DFT results

Task: estimate the r2SCAN+rVV10 result for FeBa2S4 [Pnma].
Answer: ρ 4.29 g/cm³, energy above the convex hull of competing phases 30 meV/atom, E_coh per atom 4.72 eV atom⁻¹ and N(EF) 0.31 per eV per atom

Task: estimate the r²SCAN result for AgPt [P-6m2].
Answer: magnetization M 0.00 μ_B/atom